Simulation summary

crystal & symmetry & case & functional & calculated band gap [eV] \\
\hline
MgCdTe2 & R3m & (11-20) surface, 6.9 Å film & HSE06@PBE & 2.6 \\